Calculated properties

devitrite (Na2Ca3Si6O16), Si self-interstitial, growth conditions giving the lowest defect formation energy | r²SCAN with HSE06 band edges | formation energy with the Fermi level at midgap 1.11 eV
Ba2Ca(BO3)2 in #12, La at the Ca position, growth conditions giving the lowest defect formation energy | r²SCAN with HSE06 band edges (remark: further charges may be stable) | formation energy with the Fermi level at midgap -0.55 eV
InAl3P4 in P-43m, O on P's site, in the growth that favours it most | r²SCAN with HSE06 band edges (remark: further charges may be stable) | formation energy with the Fermi level at midgap 2.64 eV
BaIn2O4 in #14, F at the O position, 4e (0.09, 0.69, 0.45), under optimal growth conditions for forming this defect | r²SCAN with HSE06 band edges | formation energy with the Fermi level at midgap -0.61 eV